Calculated properties

When the random-alloy phase of Ti₀.₅Fe₀.₅B in Pnma, #62 is calculated with r²SCAN, the heat of formation is -0.5 eV per atom. When a (0001) slab of trigonal Al₄Cr₂O₉ in P3̄c1, #165 (Al termination above 3 O) is calculated with r2SCAN+U, the site-projected magnetic moment of the outermost Cr atoms is 2.32 Bohr magnetons. We ran r2SCAN+rVV10 with HSE06 band edges on Pm on Bi's site in Bi3GaS6 in Cmc21 (site 8b at 0.19 0.4 0.07) (remark: further charges may be stable; Its formation energy is below zero at every Fermi level, so either the crystal takes up this defect in bulk, or a competing phase that would limit it isn't listed) and found that its emission bandwidth at 300 K for electron capture by a center of charge +3 is 0.37 eV. We ran DD-RSH-CAM on a vacancy on the silver sublattice in tetragonal Ag₂BeSiS₄ in I4̄, #82 (site 2c at 0 0.5 0.25) (remark: further charges may be stable) and found that its (+/-) transition level above the valence band is 0.42 eV and its (+/-) transition level below the conduction band is 3.51 eV. When a substitutional nitrogen impurity at the oxygen site neighboring a vacancy on the oxygen sublattice in tetragonal HfSiO₄ in I4₁/amd, #141 is calculated with HSE06 (remark: the host may rearrange around N_O–v_O(+7); N_O–v_O(+7) may not be converged), the total magnetization for charge state q = +7 is 0 Bohr magnetons. We ran r²SCAN on orthorhombic Sc₃AsSe₂ in Immm, #71 and found that its NN Sc–As separation is 2.66 angstrom and its NN Sc–Se separation is 2.73 angstrom. We ran r²SCAN on the (111) surface of Y2PdSi3 in Fmmm (ending in 2 Si over 2 Y) and found that its electron work function is 4.0 eV. When a (1 0 1) slab of tetragonal Y₅AgTe₄ in I4/m, #87 (half a layer of Y termination above Te and Y) is calculated with r2SCAN+rVV10, the outward relaxation of surface Y atoms relative to the slab center is -0.53 angstrom. When a substitutional magnesium impurity at the indium site neighboring a vacancy on the phosphorus sublattice in zinc-blende InP in F4̄3m, #216 is calculated with HSE06 (remark: at or just beyond a band edge in HSE06), the (0/-) acceptor level above the valence band is 1.42 eV and the (0/-) acceptor level below the conduction band is -0.07 eV. We ran r²SCAN on the random-alloy phase of Al₃BiC₃ in R3̄m, #166 (remark: The cell didn't keep the structure that is given, since its atoms moved up to 1.6 Å from their sites, so its values are those of a distorted form) and found that its mixing energy is 99.4 meV per atom, its interaction parameter Ω is 0.928 eV per shared site, its calculated density is 5.50 g/cm3 and its relative excess volume V^E/V_Vegard is 2.8 %. When a substitutional silicon impurity at the gallium site in orthorhombic CdGaON in Pca2₁, #29 (in equilibrium with the phases into which the crystal would decompose) is calculated with r2SCAN with HSE06 band edges, the formation energy at the VBM for charge state +1 is -1.30 eV and the formation energy at the VBM for charge state 0 is 0.34 eV. We ran r²SCAN on a (1 1 1) slab of cubic SrLaPd₄ in F4̄3m, #216 (half a layer of Sr termination above 3 Pd) and found that its electron work function is 2.4 eV.